1. the coincidence interface of Si-terminated CoSi2(111) with Al-terminated α-Al2O3(0001), matched at 7:4 surface cells, rotated by 19.1°, Al2O3 strained by 4.5% and 4.5%: r2SCAN meta-GGA (remark: an idealized interface; the partner is strained, as a thick film wouldn't be) nearest-neighbor Co-Al distance across the interface 2.39 angstrom, nearest-neighbor Co-O distance across the interface 2.45 angstrom, nearest-neighbor Si-Al distance across the interface 2.37 angstrom, nearest-neighbor Si-O distance across the interface 1.69 angstrom